Calculated properties

tetragonal ScTaGe [P4/nmm, no. 129] was studied in r2SCAN+rVV10, where its equilibrium crystal shape (ECS) elongation equals 1, its Wulff shape flatness equals 1.489, its Wulff area fraction of the main facet family equals 33 %, its average surface energy of the equilibrium crystal shape equals 1.86 J/m², its nanoparticle formation energy (size 5 nm) equals -0.394 eV per atom and its Wadell sphericity of the Wulff polyhedron equals 0.91.